When a sheet of SnGeO3 [R-3] (1 layer) is calculated with HISS, the conduction-band effective mass is 0.85 m0.
When BaCu2Sb2Se6 [P-1] is calculated with GGA-PBEsol, the conduction-band effective mass is 0.39 m0.
When AgGa₂AsSe₂ [I4̄m2, No. 119] is calculated with r²SCAN, the conduction-band effective mass is 0.06 m0.
We ran WC on CsRbNa₂Cu₂P₂ [Pm, No. 6] and found that its conduction-band effective mass is 0.24 m0.
We ran EV93 on a two-dimensional crystal of ScGeBiTe₄ [R3m, No. 160] (1 layer thick) and found that its conduction-band effective mass is 0.61 m0.
We ran PBEsol+D3(BJ) on Sn₂BiSbSe₆ [R3, No. 146] (remark: doubtful: the k-points may have missed a band edge, or a crossing of bands) and found that its conduction-band effective mass is 0.19 m0.
When Li₂CdSiTe₃Se [Cm, No. 8] is calculated with r²SCAN (remark: doubtful), the conduction-band effective mass is 0.26 m0.
When Cd₄HgS₄Se [R3m, No. 160] is calculated with r²SCAN, the conduction-band effective mass is 0.10 m0.
We ran r²SCAN on Cd₂MgZn₅Te₈ [Cm, No. 8] and found that its conduction-band effective mass is 0.12 m0.
When B₄P₃N [Imm2, No. 44] is calculated with r2SCAN+rVV10, the conduction-band effective mass is 0.38 m0.
We ran TASK on SnGe₇Se₈ [Cm, No. 8] and found that its conduction-band effective mass is 0.26 m0.
When WSSe [Pm, No. 6] is calculated with r2SCAN+D3(BJ), the conduction-band effective mass is 0.53 m0.
When YbLuO₂Cl₂ [P2/m, No. 10] is calculated with r2SCAN+D3(BJ), the conduction-band effective mass is 1.30 m0.
When ZrSnPtSeS5 [Cm] is calculated with r2SCAN+rVV10, the conduction-band effective mass is 0.89 m0.
When InSe₃ [P1, No. 1] is calculated with HISS, the conduction-band effective mass is 0.30 m0.
When WMo₄Se₁₀ [Cm, No. 8] is calculated with r2SCAN+SOC (remark: doubtful), the conduction-band effective mass is 0.58 m0.